Computed values

AgF6Ti (P-1, No. 2), neutral interstitial O (O_i), supercell of 32 atoms by r2SCAN → largest displacement magnitude among host-lattice atoms 1.191 Å
AsPd4Sn3Sr2 (P-4m2, No. 115), neutral Sn vacancy (V_Sn) (4-fold site), pure-element reservoirs, 30-atom supercell by HSE06 (remark: doubtful: it includes the strain energy of another functional's geometry) → E_f 0.58 eV
CdInSbSe, slab model of the (11-20) surface, approximately 9 Å thick, indexed in the ordered unit cell, with As on the outermost Sb sites by PBEsol → CBM depth below vacuum 4.21 eV
AsNa10O8PTe2 (P-4m2, No. 115) by PBEsol → εs 7.1
YInO3 (P63cm), Fe substituting for In, 1 in 6 by r²SCAN+rVV10 → net spin magnetic moment per cell 5 μ_B, largest atomic spin magnetic moment 3.840 μ_B
Ga8Se5S3 (P3m1), Ge substituting for Ga (site 2 of 8), 1 in 24 by MACE-MPA-0 (machine-learned potential) (remark: doubtful: it includes the strain energy of another functional's geometry) → energy of substitution 1.26 eV
FeSiU(010) (Pnma, No. 62), d_slab = 7.7 Å by HSE06 (remark: doubtful: it includes the strain energy of another functional's geometry) → E_surf 1.57 J m⁻²
Se2Te, Bi substitutional on Te (Bi_Te) in a sheet, substituted fraction x = 1/12 by HSEsol (remark: doubtful: the cells may differ in a second way, such as a distortion that only some of them made, so their differences needn't come from the stated change) → valence band maximum below the vacuum level 5.78 eV
SrPd4Ag (F-43m) by OFR2 (remark: doubtful: it includes the strain energy of another functional's geometry) → formation energy per atom -0.31 eV per atom
Ti3Ga2N (P4132), (001) surface, 10.2 Å film by r2SCAN → N(E) within ~0.2 eV of EF 0.669 states/eV per atom
Mg7In2 (P-31m), neutral O interstitial, 27-atom cell by WC → N(E) within ~0.4 eV of EF 0.383 states/eV per atom
IrCoNi4Al6 (Fmm2) by mTASK (remark: doubtful: the run may have ended in a false, metastable or unconverged electronic or spin state) → N(E) within ~0.4 eV of EF 0.423 states/eV per atom
Cd2MgSSe2 (Imm2, No. 44) by HSE06 → CBM effective mass 0.17 mₑ
ZrTe (zirconium monotelluride), Br substitutional on Te (Br_Te) in a sheet, substituted fraction x = 1/18 by LDA (remark: doubtful: it includes the strain energy of another functional's geometry) → energy of substitution 0.14 eV
PuOBr (plutonium(III) oxybromide) (P4/nmm, No. 129), (100) surface plane, d_slab = 4.0 Å by optPBE-vdW (remark: doubtful) → electron work function 4.26 eV
ordered Sr0.25Ca0.75Cu(11-20) (P3m1, No. 156), d_slab = 10.4 Å by PBEsol → electron work function 3.06 eV
HfTi2Si3 (C2) by PBEsol → K0 156 GPa
stannite-type copper cadmium tin selenide, Mn substitutional on Sn (Mn_Sn), substituted fraction x = 1/4 by PBEsol → energy of substitution 0.57 eV
Ga2HfPd4Sc (P-6m2, No. 187), neutral interstitial O (O_i), pure-element reservoirs, 32-atom supercell by HSE06 (remark: doubtful: it includes the strain energy of another functional's geometry) → E_f -2.43 eV
Ba2O6RuSr (R-3, No. 148), Cl substitutional on O (Cl_O), substituted fraction x = 1/24 by HSE06 (remark: not the ground state) → net spin magnetic moment per cell 9 μ_B, largest atomic spin magnetic moment 1.808 μ_B
Al3As2InP2(11-20) (R3m, No. 160), d_slab = 6.0 Å by r2SCAN → CBM depth below vacuum 4.84 eV
FeIr4Ru4(101) (I4/mmm, No. 139), d_slab = 3.4 Å by HSE06 → N(E) within ~0.2 eV of EF 0.556 states/eV per atom, spin polarization around the Fermi energy 5.58 %, largest atomic spin magnetic moment 3.588 μ_B
MnN3Sr3 (P63/m, No. 176) by r2SCAN (remark: doubtful) → average volume per atom 19.0 Å³ per atom
CdZn4S5 (Imm2), (100) surface, 5.8 Å film by PET-MAD-S 1.6 (machine-learned potential) → E_surf 0.54 J m⁻²
ordered Sb8Te2.5Se0.5 (P2/m, No. 10) by rev-vdW-DF2 → formation energy per atom -0.07 eV per atom
C4Cs3O4Rb (Amm2, No. 38) by RS-DDH → calculated band gap 4.73 eV
Ge7Si2Sn5 (R3m, No. 160), neutral Ge vacancy (V_Ge) (site 4 of 7), supercell of 42 atoms by PBEsol → N(E) within ~0.4 eV of EF 0.217 states/eV per atom
1T-hafnium(IV) selenide by r²SCAN+D3(BJ) → average volume per atom 25.1 Å³ per atom
Sc2Mn2Ga2C (C2/m), (010) surface, 4.9 Å film by PBEsol → net magnetic moment μ 0.50 μB per atom
In2Zr(001) (I41/amd, No. 141), d_slab = 20.3 Å by r2SCAN → mean nearest-neighbour distance 3.034 Å, slab thickness between the outermost nuclei 18.73 Å, minimum nearest-neighbour distance 2.987 Å
HfNbPd (P4/nmm, No. 129) by HSE06 → N(E) within ~0.2 eV of EF 0.635 states/eV per atom
Cu3Au-type CrPt3(311), d_slab = 4.7 Å by HISS → net magnetic moment μ 0.92 μB per atom